Simulation summary

With r²SCAN, we obtain for near-interfacial V_O in model 2 of an amorphous SiO$_2$/InGaZnO$_4$ bilayer, both layers amorphous (1.8 Å into the amorphous SiO2 from interface 1, total charge 0, reaction: Si-Si + HF → Si-F + H-Si) (remark: one path at one site in one model; may include a change elsewhere in the stack; the reactants have a lower arrangement; not checked against measurements) an E$_{IS}$ − E(site⁰) − E(HF, gas) of -0.31 eV.

With HISS, we obtain for a near-interface O vacancy in HfO$_2$/SiO$_2$/strained Si$_{0.75}$Ge$_{0.25}$(001) (in-plane lattice constant of Si) (0.3 Å into the Si0.75Ge0.25 from interface 1, the upper (001) face of Si0.75Ge0.25 against SiO2, total charge 0, reaction: Si-Si + HF → Si-F + H-Si) (remark: one path at one site in one model; not checked against measurements) an E$_{IS}$ − E(site⁰) − E(HF, gas) of 0.32 eV, a transition-state energy, E$_{TS}$, with the bare neutral site and HF in the gas phase as the energy zero of 1.73 eV and a relative energy of the final state (zero: separated neutral site and HF gas molecule) of -0.18 eV.